Crystal; Space group; Functional; Result; expt.
HgCu2SiS4; No. 31; DFT-r2SCAN; "density 5.23 g/cm3; E_compound − E_competing phases -2 meV/atom; energy of cohesion 3.59 eV/atom"; density = 5.218 g/cm³ (wurtz-stannite, 300 K, X-ray)
K3GaF6 (potassium hexafluorogallate); No. 225; r2SCAN+rVV10; "density 3.10 g/cm3; E_compound − E_competing phases 28 meV/atom; energy of cohesion 4.18 eV/atom"; -
Hf5Ga2N3; No. 166; DFT-r2SCAN; "density 12.22 g/cm3; E_compound − E_competing phases 49 meV/atom; energy of cohesion 6.53 eV/atom; electronic density of states at the Fermi level N(E_F) 0.30 per eV per atom"; -
TiCu3Se4; No. 215; DFT-r2SCAN; "density 5.16 g/cm3; E_compound − E_competing phases -17 meV/atom; energy of cohesion 3.95 eV/atom; electronic density of states at the Fermi level N(E_F) 1.10 per eV per atom"; -